Calculations on the reaction Hf(NMe2)4 → HfC8H24N4(H)* (in which the surface's O-H bond parts, with what it took from the surface in brackets; Hf(NMe2)4 = tetrakis(dimethylamido)hafnium) at a full inhibitor layer of dichlorodimethylsilane (bound by SiMe2Cl2 + H* → SiC2H6Cl* + HCl; 3.3 per nm²), less one molecule per cell, on amorphous HfO2 with 6.7 OH per nm² (1.19 nm² cell) with optB88-vdW//r2SCAN+rVV10 (remark: not checked against measurements; one patch of a glass that a learned potential made) yield a TS energy relative to separated reactants of -0.15 eV and an activation barrier from the adsorbed state of 0.84 eV.